DFT results

Within PET-OMAD-S (machine-learned potential), Ag1 Br1 Cl3 Ga1 in P1 (-1% uniaxial strain along [100]) is found to have an average volume per atom of 29 A^3/atom.